Simulation summary

| compound | space group | theory | normalized volume derivative of the magnetic moment, (V/M)(dM/dV) | K [GPa] |
|---|---|---|---|---|
| ZnRhFeV | F-43m, No. 216 | r2SCAN | 2.44 | 177 |